Tl₃AcAs₂O₆ (P-3m1) by r2SCAN meta-GGA → splitting of the top two valence bands 0.08 eV
Cs₃Nd₂BiSe₆ (C2/m) by r2SCAN+rVV10 → splitting of the top two valence bands 0.05 eV
Cd₃AsI₂Cl (Pm) by r2SCAN+rVV10 → splitting of the top two valence bands 0.18 eV
Y₂MgSnO₆ (R3) by r2SCAN meta-GGA → splitting of the top two valence bands 0.02 eV
YBiHgO₄ (C2/m) by r2SCAN meta-GGA → splitting of the top two valence bands 0.64 eV
Tl₃NbS₄ (I-43m) by r2SCAN+rVV10 → splitting of the top two valence bands 0.27 eV
C₅H₆ClN₃O₃ (P2₁/c) by r2SCAN+rVV10 → splitting of the top two valence bands 0.00 eV
K₂Li₁₂Te₇ (P-3) by r2SCAN meta-GGA → splitting of the top two valence bands 0.43 eV
Li₂(BF₄)F (I4₁/amd) by r2SCAN meta-GGA → splitting of the top two valence bands 0.00 eV
BaInAsO (Pmc2₁) by r2SCAN+rVV10 → splitting of the top two valence bands 0.40 eV
Rb₂SiTe₂Se (C2/m) by r2SCAN+rVV10 → splitting of the top two valence bands 0.05 eV
Ba3LaRhO6 (R-3c) by r2SCAN meta-GGA → splitting of the top two valence bands 0.00 eV
K₂CdAu₄S₄ (Ibam) by r2SCAN meta-GGA → splitting of the top two valence bands 0.04 eV
CsAgZnCl₄ (P2₁/m) by r2SCAN+rVV10 → splitting of the top two valence bands 0.05 eV
lanarkite-type Pb₂MoO₅ by r2SCAN meta-GGA → splitting of the top two valence bands 0.21 eV
HF (Cmcm) by r2SCAN+rVV10 → splitting of the top two valence bands 0.00 eV